* L12 CrNi3 (space group Pm-3m): r2SCAN atomic volume 11.0 Å^3/atom
* Ag5CuAu2 (space group Pmm2): r2SCAN formation enthalpy -0.01 eV atom⁻¹
* YMoO3 (space group Pnma): HSE06 (remark: not the ground state) formation enthalpy -2.67 eV atom⁻¹
* V4MoMn5 (space group P4/mmm), (110) facet, 8.1 Å slab: r2SCAN workfunction 4.79 eV